According to DFT (r2SCAN), TiRu4Al3 (Im-3m) has a computed energy gap of 0.00 eV. At the r²SCAN+rVV10 level, NaAgCl4 (P21/c) shows a computed energy gap of 1.00 eV. According to r²SCAN+U, Na12Co4NbO4(CO3)4(PO4)3 (#1) has a ρ of 3.21 g/cc and an energy above the convex hull of competing phases of 18 meV/atom. At the DFT (r2SCAN) level, Bi2Si3O9 (P63/m) shows an ion-clamped dielectric constant (r²SCAN) of 3.37. According to DFT (r2SCAN), cubic PbHfO3 has a ρ of 10.21 g/cc, an energy above the convex hull of competing phases of 61 meV/atom and an energy of cohesion of 6.26 eV per atom. According to band alignment in G0W0 (on r²SCAN's bands), the (110) surface of Ga2SiTe (#122) has a G0W0 ionization potential of 5.52 eV and a depth of the G0W0 conduction band minimum below the vacuum level at the most stable surface of 3.96 eV. According to r²SCAN+rVV10, ZnGeSbAs (#9) has a modulus of rigidity (G) of 37 GPa and a Young's modulus E of 94 GPa. At the r²SCAN+rVV10 level, Ba8ZrTi7O24 (#107) shows a formation enthalpy of -3.51 eV per atom. According to hybrid DFT (HSE06), Ra2CuScO4 (#123) has a computed energy gap of 3.65 eV. At the DFT (r2SCAN) level, the (110) surface of LuVO4 (#12) shows a CBM depth below vacuum (semi-local functional) of 3.33 eV and a semilocal IP of 6.91 eV. At the DFT (r2SCAN) level, AgMg2AlTe4 (#121) shows a formation enthalpy of -0.74 eV per atom. At the hybrid DFT (HSE06) level, BiCd4O(BO3)3 (#8) shows a computed smallest direct band-gap energy E_g,dir of 4.20 eV. At the DFT (r2SCAN) level, the (211) surface of Mn2Pt6B (Fm-3m) shows a workfunction of 5.09 eV. At the DFT (r2SCAN) level, ordered Hf0.875Zr0.125O2 (#119) shows a modulus of rigidity (G) of 64 GPa and a Young's modulus E of 174 GPa. According to r²SCAN+rVV10, K3Ag4Te4 (Pbam) has a ρ of 5.20 g/cc, an energy above the convex hull of competing phases of 10 meV/atom, an energy of cohesion of 2.93 eV per atom and a DOS(E_F) of 0.19 per eV per atom. According to DFT (r2SCAN), the (001) surface of Ca2In2O5 (Pnma) has a CO adsorption energy at a metal or metalloid cation site of -0.36 eV. According to DFT (r2SCAN), the (10-11) surface of Cs2SnSb2S6 (#147) has an E_surf of 0.22 J m⁻². According to DFT (r2SCAN), L21 Ru2MnSi has a mean linear thermal expansion coefficient at 300 K within the full quasi-harmonic approximation (r2SCAN) of 7.8 ppm/°C and an absolute ratio of negative- to positive-Grüneisen mode contributions to thermal expansion at 300 K, calculated with r²SCAN of 0.00 %. At the r²SCAN+D4 level, rhombohedral Bi2Se3 (R-3m) shows an exfoliation energy (E_exf) of 15.6 meV/Å² and an exfoliation energy E_exf (dispersion term omitted) of 4.49 meV/Å². According to r²SCAN+rVV10, a neutral Se vacancy in Cu2CdSiTe2Se2 (C2) (Se-rich) has a formation enthalpy of 2.63 eV. According to r²SCAN+rVV10, Bi3O2S3 (I4/mmm) has a formation enthalpy of -0.84 eV per atom. At the DFT (r2SCAN) level, the (10-12) surface of SrY2Se3 (P-3m1) shows an E_surf of 0.51 J m⁻². According to r²SCAN+U, the (010) surface of Sr2Cr2F10·H2O (#64) has an E_surf of 0.77 J m⁻². According to r²SCAN, against HSE06's band edges, interstitial Cu in ZrO2 (P42/nmc) has a donor ionization energy ΔE_D from the conduction band edge of 0.68 eV, a deepest defect energy level (above the VBM or below the CBM, whichever is closer) of 2.23 eV and an acceptor transition level relative to the valence band maximum of 5.02 eV. At the DFT (r2SCAN) level, the (30-2) surface of Hf2Ti3Si4 (#14) shows a workfunction of 3.98 eV. According to DFT (r2SCAN), the (01-12) surface of Ca7MgZr8(BO3)16 (#148) has an E_surf of 0.77 J m⁻². According to r²SCAN with independent particles and HSE06's gap, where absorption reaches 1 per μm, Ag2ZnSiTe4 (#82) (gap: HSE06, wavelength: 589, thickness: 500) has a threshold energy hν for an absorption coefficient of 1 per micron of 1.72 eV. According to r²SCAN+rVV10, BaAu2Zn2 (I4/mmm) has a formation enthalpy of -0.52 eV per atom. At the r²SCAN+rVV10 level, a neutral Sn monovacancy in Pt2CuSn4 (#166) shows a total magnetic moment difference (cell with one vacancy minus perfect cell) of 0.00 μB. At the DFT (r2SCAN) level, the (111) surface of double perovskite Ba2MnWO6 (#225) shows a r2SCAN E_ads(H2O, molecular) of -0.84 eV. At the DFT (r2SCAN) level, a neutral O monovacancy in Fe7Ti3O15 (#9) shows a total magnetic moment difference (cell with one vacancy minus perfect cell) of 0.04 μB. According to DFT (r2SCAN), the (010) surface of MnIr2 (#63) has an E_surf of 2.31 J m⁻².